ordered Zn0.2Hg0.8Se in #119 by PBE0+SOC -> calculated VBM–CBM gap 0.69 eV
Pd2GaAl2 in #12 by DFT-HSE06 -> calculated VBM–CBM gap 0.00 eV
BaGeAs2O8 in C2/m, -1% biaxial strain in the (001) plane by DFT-PBEsol (remark: without LO-TO splitting) -> highest-frequency Γ mode without LO–TO splitting 902 cm^-1
SnMo3Se8 in R-3 by DFT-HSE06 -> cell volume per atom 21.6 Å^3/atom
Zn2Ni3Si in #166 by DFT-HSE06 -> enthalpy of formation -0.33 eV/atom
ZnCd3S3Se in P3m1, at 1 GPa by r2SCAN+D4 (remark: doubtful) -> orientationally averaged electronic relative permittivity εr,∞ 5.690, zero-frequency electronic refractive index (directional average) 2.385
HfVW2 in #216, constrained to the NbVW2 lattice by DFT-r2SCAN -> room-temperature resistivity 12.0 micro-ohm cm
MgAg2TiSe4 in #82, +2.25% shear, axes [110] and [001] by DFT-r2SCAN -> lowest zone-center optical phonon frequency (negative if imaginary) 27.07 cm^-1
Co2Ni4Pt3 in C2/m by DFT-r2SCAN -> enthalpy of formation -0.03 eV/atom
ReFeNi in #156 by r2SCAN+SOC (remark: not the ground state) -> near-Fermi-level density of states (DOS, window half-width ≈ 0.2 eV) 1.072 states/eV per atom, maximum atom-resolved spin moment 2.749 Bohr magnetons, maximum absolute site-resolved orbital moment m_orb 0.067 Bohr magnetons
In5AlP4As2 in #156, constrained to the Ga5AlP4As2 lattice by DFT-HSE06 -> calculated minimum direct energy gap 0.991 eV
SrGa2H6 in #160, constrained to the RaGa2H6 lattice by LDA+SOC -> calculated minimum direct energy gap 1.871 eV
KAlO2 (potassium aluminate) in #164 by MS2 -> enthalpy of formation -2.48 eV/atom; vs measured: KAlO2 (Pbca): formation enthalpy = -1141 kJ/mol (298 K)
HfVGa in #129 by DFT-PBEsol -> cell volume per atom 16.4 Å^3/atom
SbSe in #164 by HSE06+D3(BJ) -> cell volume per atom 26.0 Å^3/atom
VAl2 in Cmmm by HSE12s -> calculated VBM–CBM gap 0.00 eV
Sc2InAlN4 in #65, -3% biaxial strain parallel to (100) by DFT-HSE06 -> calculated minimum direct energy gap 1.831 eV
Ni4MnCu3 in #42 by r2SCAN+rVV10 -> calculated VBM–CBM gap 0.00 eV
Y2LuAlO6 in #148 by r2SCAN+D3(BJ)-ATM -> orientationally averaged electronic relative permittivity εr,∞ 3.986, zero-frequency electronic refractive index (directional average) 1.997, ne − no -0.133
InAl7N5As3 in Pm by DFT-HSE06 (remark: doubtful: the gap is so narrow that the bands may be inverted) -> orientationally averaged effective hole mass (harmonic average) 0.358 mₑ
LiMgPdSn in F-43m by DFT-PBEsol -> electron-phonon interaction constant lambda 0.287, electron mean free path at 300 K 15.30 nm
Ca3ZnO4 in #65 by GW (G₀W₀@r2SCAN) -> calculated VBM–CBM gap 4.98 eV
ordered RuSi0.5Ge1.5 in #156 by optPBE-vdW -> cell volume per atom 17.6 Å^3/atom
ScBr3 (scandium bromide) in #221 by DFT-HSE06 -> calculated VBM–CBM gap 3.02 eV; vs measured: ScBr3 (R-3): optical gap = 3.5 eV (p to d band edge, approximate, optical absorption)